Within HSE06 hybrid DFT, BaSr5Au4Zn4As8 (space group #12) (at a pressure of 1.5 GPa) is found to have a calculated band-gap energy of 0.00 eV.
Within DFT-LDA, AgInGa5 (space group #123) (+2.4% equibiaxial strain in (110), other strain components zero) is found to have a calculated band-gap energy of 0.00 eV.
4H hexagonal Ag (-1% uniaxial strain parallel to [11-20]) was studied in r2SCAN meta-GGA, where its calculated band-gap energy equals 0.00 eV. Measurements on unstrained Ag (phase not stated) find a band gap of 0 eV (a metal, no gap).
Within HSEsol, TaTi2S2Se4 (space group Cm) (-1.5% biaxial strain in the (001) plane, other dimensions held) is found to have a calculated band-gap energy of 0.00 eV.
Within optB86b-vdW, Sc2Ga4AlInO12 (space group #5) is found to have a calculated band-gap energy of 2.76 eV.
CdHfN2 (space group #156) was studied in r2SCAN meta-GGA, where its calculated band-gap energy equals 1.45 eV.
HfPd2In (space group #123) ((001) in-plane biaxial strain of -0.8%) was studied in HSEsol+SOC, where its calculated band-gap energy equals 0.00 eV. When unstrained HfPd2In (Heusler, Fm-3m) is measured, the band gap is 0 eV (a metal, no gap).
Within PBEsol+SOC, Co2B (space group #140) is found to have a calculated band-gap energy of 0.00 eV. As measured, Co2B (I4/mcm) has a band gap of 0 eV (a metal, no gap).
Within r2SCAN meta-GGA, NaBaHgBi (space group #216) (+1.5% equibiaxial strain in (111), other strain components zero) is found to have a calculated band-gap energy of 1.01 eV.
Within HSE12s, Hf2Pt2S3Se5 (space group P3m1) is found to have a calculated band-gap energy of 0.75 eV.
UGa (space group #65) (input structure: Cmmm, No. 65) was studied in r2SCAN meta-GGA, where its calculated band-gap energy equals 0.00 eV.
ScTaFeGe2 (space group #12) (constrained to the ScZrFeGe2 lattice) was studied in HSE06 hybrid DFT, where its calculated band-gap energy equals 0.00 eV.
Within rSCAN, Mg2C3 (space group Pnnm) (-2% biaxial strain in the (001) plane) is found to have a calculated band-gap energy of 2.21 eV.
Within DD-r2SCANH, C16H6S6 (space group #15) (at a pressure of 6 GPa) is found to have a calculated band-gap energy of 1.82 eV.
Within HSE06 hybrid DFT, BeCu2GeS4 (space group #82) ((001) in-plane biaxial strain of -1%) is found to have a calculated band-gap energy of 2.44 eV.
Within PBEsol+DMFT, NbAu2 (space group P6/mmm) (-1.5% biaxial strain in the (11-20) plane) is found to have a calculated band-gap energy of 0.00 eV.